Simulation summary

TASK run on unsaturated bond on a Ga atom bonded to three N atoms, close to the interface of SiO2 on the polar faces of GaN, 0.6 Å deep in GaN, interface 1, Ga-face (0001) GaN/SiO2 (remark: one site in one model; shallow levels aren't counted) finished: stable charge with the Fermi level at the VBM of GaN = 1 e, stable charge with the Fermi level at the CBM of GaN = 0.00 e
DFT (r2SCAN) run on Si dangling bond (backed by three N) with P in place of the Si near the interface of Si3N4 on the polar faces of GaN, 1.0 Å into amorphous Si3N4 from interface 2 (N face, (000-1), of GaN) (remark: one site in one model; shallow levels aren't counted; a nearby site is lower; a lower state of another sort isn't counted) finished: stable charge with the Fermi level at the VBM of GaN = 2 e, stable charge with the Fermi level at the CBM of GaN = 0.00 e